* FeO₁₂Sb₄ [P1]: r2SCAN+U shifted to the HSE06 gap static refractive index n(0) 2.05, optical dielectric constant 4.20, refractive index at 589 nm 2.26, long-wavelength refractive-index anisotropy 0.084, optical anisotropy Δn (589 nm) 0.216, photon energy hν at the 1 per micron onset of direct absorption 2.22 eV
* NiRhSn2 [Pnnm]: DFT-r2SCAN Sn-site V_zz 11.1 ×10²¹ V/m², quadrupole asymmetry parameter for tin 0.37
* B₃Ba₃InO₉ [R3̄]: DFT-r2SCAN per-atom electron population of the occupied B(2p) states 1.1, barycentre of the filled part of the B 2p band referenced to the valence band edge E_v -3.97 eV, per-atom electron population of the occupied O(2p) states 5.1, barycentre of the filled part of the O 2p band referenced to the valence band edge E_v -2.35 eV
* SrRu2P2 [I4/mmm]: DFT-r2SCAN interband ε_2 at 3 eV 12, interband ε_2 at 5 eV 7.9
* In₈GaSn₂ intermetallic [Immm]: DFT-r2SCAN Fermi-level density of states g(E_F) in the presence of SOC 0.41 per eV per atom
* lanthanum gallium carbide (La₄Ga₂C) [I4/mmm]: DFT-r2SCAN Ga-site V_zz 7.06 ×10²¹ V/m², quadrupole asymmetry parameter for gallium 0.00, Ga NQCC (absolute value) 29.2 MHz, highest zero-field quadrupole resonance frequency of the Ga nuclei 14.6 MHz, C-site V_zz 0.18 ×10²¹ V/m², quadrupole asymmetry parameter for carbon 0.00
* CaRh₆Zn₅ intermetallic [Immm]: DFT-r2SCAN shortest Rh–Zn distance 2.56 angstrom, shortest Ca–Rh distance 2.74 angstrom
* potassium strontium promethium chloride (KSrPmCl₆) [P3̄1c]: r2SCAN+rVV10 (remark: 4f levels left out) hull distance 81 meV/atom, ρ 2.74 g/cm^3
* Mg2Au4ZnSn [R-3m]: DFT-r2SCAN enthalpy of formation -0.35 eV atom⁻¹
* MgNi2Si [P63/mmc]: DFT-r2SCAN width of the hyperbolic region 0.00 eV, mean ε2 over 800–2500 nm (interband only, no Drude term) 19
* Fe₅Co₆Ir intermetallic [Cmmm]: DFT-r2SCAN magnetization 2.23 T, spin polarisation P(E_F) -55 %
* CuAl intermetallic [Pnma]: DFT-r2SCAN L* 84, CIELAB a* 1, CIELAB b* -2, C* 3
* C₆N₉Nd [Cmcm]: DFT-r2SCAN c-axis electron effective mass 1.0 mₑ, electron effective mass along b 1.2 mₑ, electron effective mass along [100] 3.3 mₑ
* strontium titanium tantalum oxide (Sr₄Ti₃TaO₁₂) [Im3̄m]: r2SCAN+U (remark: metallic, and in good metals electrons carry most of the heat) Pugh's ductility index (B/G) 1.62, speed of longitudinal sound waves 7.59 km s⁻¹, S-wave velocity V_S 4.42 km s⁻¹, average sound velocity 4.90 km s⁻¹, Debye temperature (Θ_D) 633 K, minimum lattice thermal conductivity 1.7 W/m-K
* lanthanum indium oxide (La₂InO₂) [I4/mmm]: DFT-r2SCAN hole eff. mass (ab plane) 0.16 mₑ, hole effective mass along c 2.3 mₑ
* radium cobalt fluoride (RaCoF₆) [C2/m]: r2SCAN+U net magnetization 0.00 μB/atom
* groutite (manganese oxyhydroxide): r2SCAN+U elastic stiffness C11 142 GPa, elastic stiffness C12 54.2 GPa, elastic stiffness C13 45.8 GPa, elastic stiffness C22 333 GPa, elastic stiffness C23 48.8 GPa, elastic stiffness C33 152 GPa
* thallium nickel gold oxide (TlNiAu₂O₆) [C2/c]: r2SCAN+U valence-band effective DOS at room temperature 8.3e+19 per cm³, energy separation to the next valence band of the same spin 0.00 eV, absolute energy difference between the majority- and minority-spin VBMs 0.05 eV
* Pt3P2 [C2/c]: DFT-r2SCAN product of resistivity and electron mean free path along the least favourable axis 27.6 ×10⁻¹⁶ Ω m²
* potassium dysprosium copper selenide (K₂Dy₄Cu₄Se₉) [C2/m]: DFT-r2SCAN elastic stiffness C11 80.1 GPa, elastic stiffness C12 35.8 GPa, elastic stiffness C13 29.9 GPa, elastic stiffness C22 112 GPa, elastic stiffness C23 20.7 GPa, elastic stiffness C33 95.9 GPa
* BaCe2MnS5 [I4/mcm]: DFT-r2SCAN magnetization 0.11 T
* TlSrVS4 [P21/m]: r2SCAN+rVV10 V-site V_zz -1.42 ×10²¹ V/m², quadrupole asymmetry parameter for vanadium 0.61, V NQCC (absolute value) 1.79 MHz, highest zero-field quadrupole resonance frequency of the V nuclei 0.368 MHz
* PtSi [R-3m]: DFT-r2SCAN elastic stiffness C11 222 GPa, elastic stiffness C12 172 GPa, elastic stiffness C13 130 GPa, elastic stiffness C33 243 GPa, elastic stiffness C44 69.2 GPa, elastic stiffness C14 -32.8 GPa
* yttrium zinc nitride (Y₄ZnN₃) [P6₃/mmc]: DFT-r2SCAN bulk modulus B_0 110 GPa
* Cr2IrAl2B2 [Cmmm]: DFT-r2SCAN reflectance (λ = 450 nm) 51 %, reflectance (λ = 550 nm) 47 %, reflectance (λ = 633 nm) 48 %, reflectance (λ = 650 nm) 49 %
* yttrium rhodium phosphide (Y₃Rh₄P₄) [Immm]: DFT-r2SCAN enthalpy of formation -1.29 eV atom⁻¹
* AgFeP2O7 [P21/c]: r2SCAN+U m* of holes at 12° from the a-axis 15 mₑ, hole mass along the b-axis 17 mₑ, hole effective mass at 12° from the c* axis 36 mₑ
* Ba₄OSSe₂ [Imma]: r2SCAN+rVV10 energy offset between the first and second valence bands 0.01 eV
* CaH2Cl6 [C2/c]: r2SCAN+SOC spin-splitting energy ΔE (VB) 0.00 meV, spin-splitting coefficient α_VB 0.00 eV Å, energy separation of the spin-split conduction bands 0.00 meV, conduction-band spin-splitting coefficient α 0.00 eV Å
* Ag₂GeS₂Te [Imm2]: r2SCAN+rVV10 enthalpy of formation -0.20 eV atom⁻¹
* zirconium vanadium arsenide (Zr₆VAs₂) [P6̄2m]: DFT-r2SCAN largest on-site spin moment (sphere-integrated) 0.72 Bohr magnetons
* monoclinic lithium manganese sulfate: r2SCAN+U density-of-states mass of conduction electrons 1.0 mₑ, effective DOS N_c (T = 300 K) 2.7e+19 per cm³, ΔE to next CB (same spin) 0.16 eV, effective mass of a hole (m*_h) 33 mₑ, m_dh* 18 mₑ, valence-band effective DOS at room temperature 1.9e+21 per cm³